Crystal; Functional; Remark; Log10 of the forward rate constant in s⁻¹ (200 °C); Log10 of the forward rate constant in s⁻¹ (300 °C); Log10 of the forward rate constant in s⁻¹ (400 °C); Log10 of the backward rate constant in s⁻¹ (300 °C, per site at unit coverages)
the reaction CCHCHCCHC(C)O* → CCHCHCCHCC* + O* on Rh(211); harmonic transition-state theory on r²SCAN+rVV10//rev-vdW-DF2; "the same calculation in rev-vdW-DF2 missed its lab check on barriers; the slab's lower magnetic state isn't used"; 3.9; 5.6; 6.8; 2.4